| compound | space group | theory | mean distance from Au to its 8 nearest neighbours [Å] |
|---|---|---|---|
| Ca2Ag3Au3Ga4 | Imm2 | DFT-r2SCAN | 2.813 |